First-principles data

We ran HSE12 on the Bi2Fe (101) surface (I4/mcm) (film 6.5 angstroms in thickness) (remark: doubtful: it includes the strain energy of another functional's geometry) and found that its surface energy is 0.35 J/m2.

We ran PET-OMat-S (machine-learned potential) on the NiPt2CoFe2 (110) surface (P4mm) (film 7.5 angstroms in thickness) and found that its surface energy is 2.16 J/m2.

When the Au4Pd3 (010) surface (Immm) (film 9.8 angstroms in thickness) is calculated with HSE06 hybrid DFT (remark: doubtful: it includes the strain energy of another functional's geometry), the surface energy is 1.33 J/m2.

We ran DFT (PBEsol) on the Ga5N2P2Sb (11-20) surface (R3m) (film 5.5 angstroms in thickness) and found that its surface energy is 0.54 J/m2.